At the PBEsol level, Sc₂GeO₅ (I4₁/amd) shows a ΔEf of -2.89 eV per atom.
According to r²SCAN+D3(BJ)-ATM, Al₅CuRh₆ (Cmmm) has a ΔEf of -1.02 eV per atom.
According to HSE06, Tl₂TeCl₂Br₄ (C2/m) has a ΔEf of -0.75 eV per atom.
At the LDA level, PdGeBi (C2/m) (remark: doubtful: it includes the strain energy of another functional's geometry) shows a ΔEf of -0.18 eV per atom.
At the OFR2 level, AuCoIr₁₀ (C2/m) shows a ΔEf of 0.16 eV per atom.
According to r2SCAN, Sc₅Sb₄Bi (Immm) has a ΔEf of -1.08 eV per atom.
At the MACE-MPA-0 (machine-learned potential) level, beta-tridymite SiO2 (P63/mmc) shows a ΔEf of -2.97 eV per atom. Experimentally, SiO2 (quartz, P3121) has a formation enthalpy of -217.5 kcal/mol (298 K).
According to HSE06, PdNb₂Si₂ (P4/mbm) (remark: doubtful: it includes the strain energy of another functional's geometry) has a ΔEf of -0.71 eV per atom.
According to r²SCAN+rVV10, Al₄InN₂P₃ (R3m) has a ΔEf of -0.63 eV per atom.
According to vdW-DF2, RhCsSe₂ (P-3m1) has a ΔEf of -0.70 eV per atom.
At the MACE-MPA-0 (machine-learned potential) level, HgZn₃Pd₄La₂ (C222) shows a ΔEf of -0.60 eV per atom.
At the r2SCAN level, NaHS (R3m) shows a ΔEf of -0.82 eV per atom. Experiment gives NaHS (R-3m) a formation enthalpy of -238.9 kJ/mol (298.15 K).
At the HSE06 level, CaSr₅ (P4/mmm) (remark: doubtful: it includes the strain energy of another functional's geometry) shows a ΔEf of 0.02 eV per atom.
At the SevenNet-0 (machine-learned potential) level, Zn₅MnZr₆ (Immm) shows a ΔEf of -0.22 eV per atom.
According to r²SCAN+D3(BJ), Cd2Zn3S3Se2 (R3m) (remark: doubtful: it includes the strain energy of another functional's geometry) has a ΔEf of -0.84 eV per atom.
According to PBEsol, SnVNbTi (F-43m) has a ΔEf of -0.20 eV per atom.
At the HSE06 level, Mn₂VZrHf₂Si₄ (Cm) shows a ΔEf of -0.34 eV per atom.
At the r²SCAN+rVV10 level, Mn4GaAl5 (C2/m) (remark: doubtful: it includes the strain energy of another functional's geometry) shows a ΔEf of -0.24 eV per atom.
According to PBEsol, NbTa₃P₈ (P1) has a ΔEf of -0.78 eV per atom.
At the MACE-MPA-0+D3(BJ) (machine-learned potential) level, PtK₂Br₄ (P4/mmm) shows a ΔEf of -1.35 eV per atom. Experimentally, it has a formation enthalpy of -923.4 kJ/mol.
According to PET-OMat-S (machine-learned potential), a nanosheet of Sn₃V₂Se₁₀ (C2/m) (1L nanosheet) (remark: doubtful: it includes the strain energy of another functional's geometry) has a ΔEf of -0.41 eV per atom.
At the r²SCAN+D3(BJ)+SOC level, NbRhPtCu (I-4m2) (remark: doubtful: it includes the strain energy of another functional's geometry) shows a ΔEf of -0.54 eV per atom.
At the PBEsol level, GaAl₂Mn (P4₂/mnm) shows a ΔEf of -0.22 eV per atom.
At the HSE06 level, Ti₁₀ON (P-1) (remark: doubtful: it includes the strain energy of another functional's geometry) shows a ΔEf of -0.86 eV per atom.